With transition-state theory on r2SCAN+rVV10, we obtain for the reaction O-H* + PH3 → O-PH2* + H2 on a-Si2N2O (NH2: 1.7 nm⁻², OH: 3.4 nm⁻², NH: 3.4 nm⁻²) (cell footprint 1.18 nm², gas pressure set to 10 Pa) (remark: this method missed its lab check on sticking probabilities; its edge-sharing tetrahedra may be unusually reactive; one patch of a glass that a learned potential made; the slab has a lower form; with estimated vibrations) a log10 of the prefactor of the reaction from the adsorbed state in s⁻¹ (250 °C) of 11.2 and a log10 of the rate constant of the reaction from the adsorbed state in s⁻¹ (250 °C) of -14.6. With transition-state theory on HSE06-D3(BJ)//r2SCAN+rVV10, we obtain for tricarbonyl(trimethylenemethane)ruthenium adsorbed on a full inhibitor layer of trimethoxy(phenyl)silane (bound by SiPh(OMe)3 + H* → SiC8H11O2* + CH4O; 2.1 per nm²) on amorphous SiO2 with 4.1 OH per nm² (1.45 nm² cell, gas at 10 Pa) (remark: not checked against measurements; one patch of a glass that a learned potential made; the slab has a lower form; with estimated vibrations) a log10 of the equilibrium fractional coverage by the intact molecule, ignoring reactions (250 °C) of -7.8. Calculations on an In atom (bonded to 5 O; 3.25 Å from the defect) at interstitial H (charge -1; as a hydroxyl; nearest metals Ga at 2.4 Å, In at 2.6 Å, Ga at 2.7 Å, Zn at 2.8 Å and In at 3.3 Å) in InGaZnO4 in the amorphous state with r²SCAN (remark: not checked against measurements; a learned potential made the glass; it may ionize in a larger cell; metals trap two of the electrons, and in HSE06 such forms are almost never as stable as charge +1; without the cell's charged background, about 0.2 eV higher per unit of positive charge; with the core hole its sign may differ) yield an initial-state In 1s binding-energy shift (relative to its element's mean in the defect-free film) of -0.07 eV and an initial-state In 1s binding-energy shift (relative to the same atom without the defect) of -0.08 eV. With one-shot HSE06 on r2SCAN+rVV10 orbitals and geometries, we obtain for a slab model of the orthorhombic Pca21 HfO2 (111) surface (free-standing, 5 cation layers) (polar axis: c, surface substitution: O by NH, 2 per face, cell area: 45 Å²) (remark: not checked against measurements; sensitive to the arrangement of H; the k-mesh can miss a band edge) an ionisation energy (polarization's positive face) of 5.39 eV, an ionisation energy (polarization's negative face) of 6.88 eV, an electron affinity (polarization's positive face) of 1.03 eV, an electron affinity (polarization's negative face) of 2.52 eV and a calculated band gap (counting any surface states) of 4.36 eV. Calculations on the calcium–tin neutral-atom pair in isolation (lowest-lying electronic state obtained) with scalar-relativistic r2SCAN yield a highest occupied orbital energy (1.2 Å apart) of -3.87 eV, a highest occupied orbital energy (1.3 Å apart) of -3.73 eV, a highest occupied orbital energy (1.4 Å apart) of -3.62 eV, a highest occupied orbital energy (1.5 Å apart) of -3.53 eV, a highest occupied orbital energy (1.6 Å apart) of -3.45 eV and a highest occupied orbital energy (1.8 Å apart) of -3.28 eV. Calculations on the reaction C2H3O2* → CH3* + CO2 at a full inhibitor layer of acetic acid (bound by AcOH → C2H3O2* + ½ H2; 7.6 per nm²) on clean (0001) surface of ruthenium (cell footprint 1.57 nm²) with r2SCAN+rVV10 (remark: this method missed its lab check on layers' densities and losses; other bonds change too) yield an activation barrier of 3.03 eV and a reaction energy (to the separated products) of 1.41 eV. Calculations on the gas-phase ion-pair formation e⁻ + BCl2(SMe) → BCl(SMe)⁺ + Cl⁻ + e⁻ with ωB97M-V//ωB97X-D3(BJ) (remark: not checked against measurements) yield a thermochemical threshold energy at 0 K of 8.30 eV. With r2SCAN-D4//ωB97X-D3(BJ), we obtain for the gas-phase dissociative electron attachment e⁻ + CBr2 → CBr + Br⁻ (remark: not checked against measurements) a thermochemical threshold energy at 0 K of -0.55 eV. Calculations on *SiH2F → *SiHF + *H over Ir(211) with optB88-vdW//rev-vdW-DF2 (remark: the same calculation in rev-vdW-DF2 missed its lab check; a pose with a barely broken bond is lower; the saddle is mainly another motion than the bond's breaking) yield an activation barrier from the adsorbed reactant of 0.14 eV. With ωB97M-V/SMD//B3LYP-D4 with 12 explicit outer waters, we obtain for the aqueous species Co(SO4)(H2O)5⁺ (octahedral, singlet, ligand bound by 1 sulfuryl O; ligand, in any protonation state: sulfate) a total intrinsic atomic orbital charge on the outer waters of 0.57 e. Calculations on Ti on Mo's site in Mo (Im-3m) with r²SCAN (remark: not checked against measurements) yield a solution energy (against bulk Ti) of -0.91 eV. Calculations on a Be atom occupying a C lattice site (Be_C) in 4H-SiC (P63mc) (Wyckoff 2a site, 4-fold coordinated by Si, mean neighbour distance 1.89 Å) with HSE (remark: the host's gap may be too narrow) yield a transition level above valence band (+2/0) of 1.12 eV, a transition level below conduction band (+2/0) of 2.02 eV, a transition level above valence band (0/-1) of 1.67 eV, a transition level below conduction band (0/-1) of 1.47 eV, a transition level above valence band (-1/-2) of 2.22 eV and a transition level below conduction band (-1/-2) of 0.92 eV. In the lab, SiC (6H, P63mc) shows a defect level above the valence band of 420 meV, or 0.42 eV (for Be, 300 to 1000 K, acceptor, Hall data), a defect level above the valence band of 0.6 eV (for Be, acceptor, second of two levels, p-type, Hall effect) and a defect level above the valence band of 600 meV, or 0.6 eV (for Be, 300 to 1000 K, acceptor, second of two levels, Hall data). In the lab, SiC (phase not stated) shows a defect level above the valence band of 0.6 eV (for Be, acceptor, simplified-model analysis, Hall measurements).